compound & theory & remark & result \\
\hline
GeO2 containing 10^15 Ga atoms/cm³, grown at 1100 °C and anion richness 1 (0 = anion-poor, 1 = anion-rich) & our DFT code (r2SCAN) & - & Fermi level at 300 K 0.275 eV; log10 of the solubility limit in cm⁻³ 20.53 \\
GaN containing 10^17 Mg atoms/cm³, grown at 1050 °C and anion richness 1 (0 = anion-poor, 1 = anion-rich) & our DFT code (r2SCAN) & - & Fermi level at 300 K 0.211 eV \\
ZnO, doped with 10^16 cm⁻³ Li, grown at 1300 °C with anion share 1 and 10^0 bar of hydrogen, annealed at 800 °C & VASP (PBEsol) & hydrogen from H2 or its compound with the anion, whichever gives it the lower chemical potential & Fermi level at 300 K 0.203 eV; acceptor binding energy 0.234 eV; log10 of the solubility limit in cm⁻³ 21.48; supersaturation of the dopant -2.25 eV \\
cubic GaN with 20% cubic AlN, doped with 10^16.5 cm⁻³ Mg, grown at 1200 °C with anion share 1 & our DFT code (r2SCAN) & - & Fermi level at 300 K 0.222 eV \\
magnesium-doped c-AlN with a doping level of 10^15 cm⁻³, grown in 10^−1 bar of hydrogen at 1100 °C (anion share 0.8) and post-annealed at 1100 °C & our DFT code (r2SCAN) & hydrogen from H2 or its compound with the anion, whichever gives it the lower chemical potential & Fermi level at 300 K 0.342 eV; supersaturation of the dopant -1.46 eV \\
SnO2 grown in a hydrogen ambient (10^−2 bar, 800 °C, anion share 0.9) with In at a doping level of 10^18 cm⁻³ & our DFT code (r2SCAN) & hydrogen from H2 or its compound with the anion, whichever gives it the lower chemical potential & Fermi level at 300 K 0.132 eV; acceptor binding energy 0.147 eV; log10 of the solubility limit in cm⁻³ 18.60; supersaturation of the dopant -0.243 eV \\
GaN with 29% AlN, doped with 10^16.5 cm⁻³ Mg, grown at 900 °C with anion share 1 and 10^0 bar of hydrogen, annealed at 900 °C & our DFT code (r2SCAN) & hydrogen from H2 or its compound with the anion, whichever gives it the lower chemical potential & Fermi level at 300 K 0.239 eV \\
GaN, doped with 10^18 cm⁻³ Zn, grown at 1050 °C with anion share 0 & our DFT code (r2SCAN) & - & Fermi level at 300 K 0.220 eV \\